Simulation summary

When the argon–tungsten neutral-atom pair in isolation (lowest-lying electronic state obtained) is calculated with scalar-relativistic r²SCAN, the energy of the next electron configuration found above the lowest (3 Å apart) is 0.75 eV and the energy of the next electron configuration found above the lowest (3.25 Å apart) is 0.72 eV.
We ran r²SCAN on P21/c ZrO2 with 6.25% of the cations replaced by Li, charge-balanced by O vacancies at 4.69% site concentration (σ = 0, single SQS configuration, Zr30Li2O61) (remark: not checked against measurements) and found that its shortest edge of the pseudocubic cell is 5.163 Å, its middle edge of the pseudocubic cell is 5.187 Å and its longest edge of the pseudocubic cell is 5.334 Å.